SnSi3 (Cm)
functional: OFR2
remark: doubtful: it includes the strain energy of another functional's geometry
ΔE_mix vs. Cmcm Si and Cmcm Sn: 93.54 meV/atom